Computed values

film of Pm-3m NiAl(110) on I4/mmm Pa(110)
functional: r²SCAN+rVV10
W_sep: 3.23 J/m^2
shortest nearest-neighbour distance across the interface: 2.66 Å
V_CPD: 1.19 eV